Simulation summary

A neutral Ge vacancy (site 5 of 5) in Ge5Si5Sn2 (P3m1) (simulation box of 36 atoms) was studied in PBE (remark: doubtful: the moment doesn't fit the electron count, so bands are partly filled on this k-mesh), where its cell spin magnetic moment equals 0.667 μB and its max. atomic spin moment m_s equals 0.056 μB.

Within rev-vdW-DF2, a neutral O interstitial in paraelectric CsH2O4P (simulation box of 32 atoms) is found to have a cell spin magnetic moment of 2 μB.

Within revPBE, a Ge-for-B substitution in KBBF (BBe2F2KO3) (R32) (on 1 of 4 sublattice sites) is found to have a cell spin magnetic moment of 1 μB and a max. atomic spin moment m_s of 0.487 μB.

Within PW91, a neutral Ba vacancy in BaPdF4 (I4/mcm) (24-atom cell) is found to have a cell spin magnetic moment of 2 μB and a max. atomic spin moment m_s of 0.422 μB.

A neutral Sr vacancy in BBrN2Sr2 (R-3m) (simulation box of 24 atoms) was studied in PBEsol, where its cell spin magnetic moment equals 2.001 μB and its max. atomic spin moment m_s equals 0.308 μB.

A neutral P vacancy in Y2PF3 (Cmmm) (24-atom cell) was studied in HSE03 (remark: doubtful: a missing or small moment may come from starting with too little spin, or none), where its cell spin magnetic moment equals 0.018 μB and its max. atomic spin moment m_s equals 0.003 μB.

A neutral Sn vacancy in CSi2Sn (R3m) (simulation box of 28 atoms) was studied in MS2, where its cell spin magnetic moment equals 2 μB and its max. atomic spin moment m_s equals 0.297 μB.

Within PBE, Te substituting for I in TlI (Fm-3m) (1 in 16) (remark: doubtful) is found to have a cell spin magnetic moment of 0.248 μB and a max. atomic spin moment m_s of 0.056 μB.

A Zn-for-B substitution in BLiO4Si (I-4) (on 1 of 5 sublattice sites) was studied in r²SCAN+rVV10, where its cell spin magnetic moment equals 1 μB and its max. atomic spin moment m_s equals 0.138 μB.

Within PBE, a neutral Bi interstitial in BiGdPt (F-43m) (simulation box of 24 atoms) (remark: doubtful) is found to have a cell spin magnetic moment of 55.7 μB and a max. atomic spin moment m_s of 6.917 μB.

An Ag-for-Zn substitution in ordered Mg0.5Zn0.5O (P3m1) (on 1 of 9 sublattice sites) was studied in vdW-DF-cx, where its cell spin magnetic moment equals 1 μB and its max. atomic spin moment m_s equals 0.272 μB.

Within LDA, a Zn-for-In substitution in GaInO3 (R32) (dopant: Zn, 12.5%) is found to have a cell spin magnetic moment of 0.986 μB and a max. atomic spin moment m_s of 0.093 μB.